Computed values

HSE06 run on Zn3S2Te(11-20) [P3m1], 5.9 Å film finished: theoretical lowest direct band-gap energy E_dir = 2.968 eV
HISS+SOC run on InGa3Al2N6(100) [C2], 9.6 Å film finished: theoretical lowest direct band-gap energy E_dir = 3.596 eV
r2SCAN+D3(BJ)-ATM run on CaAg2SnS4(100) [I-42m], 12.2 Å film finished: theoretical lowest direct band-gap energy E_dir = 1.920 eV
HISS run on AlBN2 [Pc] finished: theoretical lowest direct band-gap energy E_dir = 5.237 eV
r2SCAN+D3(BJ)-ATM run on Cu2HfS3 [P21/m], (100) surface, 6.0 Å film finished: theoretical lowest direct band-gap energy E_dir = 0.920 eV
rMS-RPBEl run on ordered In0.2Al0.8As0.4Sb0.6(010) [Cm], 8.5 Å film finished: theoretical lowest direct band-gap energy E_dir = 1.271 eV
HSE06 run on NaAgCdSe2(11-20) [P3m1], 4.3 Å film finished: theoretical lowest direct band-gap energy E_dir = 3.020 eV
r2SCAN+rVV10 run on KC2N5H4O6 [P1], two-dimensional (2D) nanosheet, 2 layers finished: theoretical lowest direct band-gap energy E_dir = 2.120 eV